Simulation summary

amorphous Sn68Zr18In14 oxide was studied in r2SCAN+rVV10 (remark: a learned potential made the glass), where its mass density (ρ) equals 6.390 g/cm^3, its Young's modulus E equals 132.248 GPa, its mean cation coordination number equals 6.000, its mean bond length equals 2.092 Å and its formation energy equals -2.099 eV per atom. Within a learned potential, non-crystalline Ge0.22Si0.15As0.19Se0.44 is found to have a mass density (ρ) of 4.084 g/cm^3, a number density of 35.551 atoms/nm³ and a ⟨CN⟩ of 2.926. Within r2SCAN+rVV10, non-crystalline Sn0.76In0.24Ox (remark: a learned potential made the glass) is found to have a mass density (ρ) of 6.739 g/cm^3, a Young's modulus E of 127.615 GPa, a mean cation coordination number of 5.887, a mean bond length of 2.091 Å and a formation energy of -1.756 eV per atom. non-crystalline Zr0.91Zn0.09O1.91 was studied in r2SCAN+rVV10 (remark: a learned potential made the glass), where its mass density (ρ) equals 5.539 g/cm^3, its Young's modulus E equals 129.962 GPa, its mean cation coordination number equals 6.319, its mean bond length equals 2.121 Å and its formation energy equals -3.532 eV per atom. non-crystalline Al0.59Sr0.31Si0.1O1.395 was studied in r2SCAN+rVV10 (remark: a learned potential made the glass), where its mass density (ρ) equals 3.40 g/cm^3. amorphous Al45Si28Sr27 oxide was studied in r2SCAN+rVV10 (remark: a learned potential made the glass), where its mass density (ρ) equals 3.24 g/cm^3. amorphous Al86Hf14 oxide was studied in r2SCAN+rVV10 (remark: a learned potential made the glass), where its mass density (ρ) equals 4.347 g/cm^3, its Young's modulus E equals 164.464 GPa, its mean cation coordination number equals 4.895, its mean bond length equals 1.866 Å and its formation energy equals -3.301 eV per atom. amorphous Al75Mg25 oxide was studied in r2SCAN+rVV10 (remark: a learned potential made the glass), where its mass density (ρ) equals 3.019 g/cm^3, its Young's modulus E equals 137.721 GPa, its mean cation coordination number equals 4.512, its mean bond length equals 1.854 Å and its formation energy equals -3.163 eV per atom.